Within r2SCAN, SrCu2Al3 in Cmcm, no. 63 is found to have a reflectance at 450 nm of 60 %, a reflectance at 550 nm of 59 %, a reflectance at 633 nm of 57 % and a reflectance at 650 nm of 57 %. Ru2Pt in I4/mmm, no. 139 was studied in r2SCAN, where its reflectance at 450 nm equals 73 %, its reflectance at 550 nm equals 78 %, its reflectance at 633 nm equals 79 % and its reflectance at 650 nm equals 79 %.